DFT results

Formula & Symmetry & System & Method & Remark & Result \\
\hline
LaNbSe$_4$ & I4$_1$/a & under biaxial strain of -2% in the (001) plane & PET-MAD-S 1.6 (machine-learned potential) & - & energy relative to the unstrained cell 5.435 meV/atom; mean in-plane stress, positive in tension -1.534 GPa \\
trigonal tellurium & - & (0001) in-plane biaxial strain of +2%, no out-of-plane cell relaxation & DFT (PBE) & - & energy relative to the unstrained cell 2.568 meV/atom; mean in-plane stress, positive in tension 0.571 GPa \\
FeCoNi & P2/m & uniaxially strained by +1.6% along [001] & EAM (force field) & - & energy relative to the unstrained cell 2.221 meV/atom; uniaxial stress, positive in tension 3.914 GPa \\
CaZrO3 & P3m1 & -2% biaxial strain in the (0001) plane & DFT (PBE) & - & energy relative to the unstrained cell 10.40 meV/atom; mean in-plane stress, positive in tension -6.611 GPa \\
TiHfCN & R3m & uniaxially strained by +0.5% along [11-20] & PET-MAD-S 1.6 (machine-learned potential) & - & energy relative to the unstrained cell 0.275 meV/atom; uniaxial stress, positive in tension 1.788 GPa \\
CdZn$_4$Te$_5$ & I-4m2 & under biaxial strain of +1.5% in the (001) plane & DFT-LDA & - & energy relative to the unstrained cell 2.324 meV/atom; mean in-plane stress, positive in tension 0.841 GPa \\
titanium(IV) oxide (TiO$_2$) & P3$_2$21 & under biaxial strain of -1.6% in the (0001) plane & PBE+D2 & - & energy relative to the unstrained cell -5.322 meV/atom; mean in-plane stress, positive in tension 0.819 GPa \\
ZrCoBi & F-43m & under biaxial strain of +1.5% in the (110) plane & CHGNet 0.3.0 (machine-learned potential) & - & energy relative to the unstrained cell 2.042 meV/atom; mean in-plane stress, positive in tension 0.974 GPa \\
WMo$_3$S$_4$Se$_4$ & P3m1 & under biaxial strain of +2% in the (0001) plane & MACE-MPA-0+D3(BJ) (machine-learned potential) & - & energy relative to the unstrained cell 12.76 meV/atom; mean in-plane stress, positive in tension 5.096 GPa \\
GaAl$_2$PAs$_2$ & P3m1 & uniaxially strained by -0.5% along [0001] & DFT (PBE) & - & energy relative to the unstrained cell 0.230 meV/atom; uniaxial stress, positive in tension -0.642 GPa \\
Ge$_9$Si$_5$ & R3m & under biaxial strain of +0.8% in the (0001) plane & DFT (PBE) & - & energy relative to the unstrained cell 1.556 meV/atom; mean in-plane stress, positive in tension 1.355 GPa \\
CSi$_7$ & Pm & uniaxially strained by -1.5% along [100] & Tersoff (force field) & - & energy relative to the unstrained cell 2.509 meV/atom; uniaxial stress, positive in tension -3.163 GPa \\
rock salt titanium(III) nitride & - & +2% [001] uniaxial strain, lateral dimensions fixed & MEAM (force field) & - & energy relative to the unstrained cell 7.068 meV/atom; uniaxial stress, positive in tension 11.50 GPa \\
SnSb$_2$S$_2$Te$_2$ & - & 2D sheet, ε$_{biax}$ = -1% in plane & PET-OMAD-S (machine-learned potential) & - & energy relative to the unstrained cell 0.892 meV/atom; mean in-plane stress, positive in tension -0.743 N/m \\
ordered In$_{0.125}$Ga$_{0.125}$Al$_{0.75}$N & Pm, monoclinic & under uniaxial strain of -2.4% in the [010] direction & PET-MAD-S 1.6 (machine-learned potential) & - & energy relative to the unstrained cell 6.406 meV/atom; uniaxial stress, positive in tension -7.744 GPa \\
PtPdGeSi & Pm & uniaxially strained by -2% along [100] & PET-OMat-S (machine-learned potential) & - & energy relative to the unstrained cell 1.612 meV/atom; uniaxial stress, positive in tension -1.541 GPa \\
Ge$_2$PBr & - & 2D sheet, ε$_{biax}$ = -1% in plane & MACE-MPA-0 (machine-learned potential) & - & energy relative to the unstrained cell 1.059 meV/atom; mean in-plane stress, positive in tension -0.813 N/m \\
karrooite (magnesium dititanate) & Cmcm & [010], [001] shear strain component = +6.75% & GFN1-xTB (tight binding) & - & energy relative to the unstrained cell 8.909 meV/atom; shear stress 4.273 GPa \\
yttrium oxyorthogermanate (Y$_2$GeO$_5$) & C2/c & under biaxial strain of +1.6% in the (001) plane & DFT (PBE) & - & energy relative to the unstrained cell 4.237 meV/atom; mean in-plane stress, positive in tension 3.049 GPa \\
GeBiSb$_3$Te$_7$ & P3m1 & under biaxial strain of -0.75% in the (0001) plane & rev-vdW-DF2 & - & energy relative to the unstrained cell 0.796 meV/atom; mean in-plane stress, positive in tension -0.527 GPa \\
AgCuAu$_2$Sn$_2$ & Immm & under biaxial strain of -2% in the (010) plane & DFT (PBE) & doubtful & energy relative to the unstrained cell 5.609 meV/atom \\
Hf3Ni2Si3 & Cmcm & +1.5% biaxial strain in the (001) plane, other dimensions held & PET-OMat-S (machine-learned potential) & - & energy relative to the unstrained cell 8.030 meV/atom; mean in-plane stress, positive in tension 5.407 GPa \\
zabuyelite (dilithium carbonate) & - & (100) in-plane biaxial strain of -2.25%, no out-of-plane cell relaxation & PBE+D4 & - & energy relative to the unstrained cell 4.413 meV/atom; mean in-plane stress, positive in tension -3.041 GPa \\
Zr$_4$CAs$_4$ & I4/mmm & under biaxial strain of +4.5% in the (001) plane & DFT (PBEsol) & - & energy relative to the unstrained cell 41.26 meV/atom; mean in-plane stress, positive in tension 5.745 GPa \\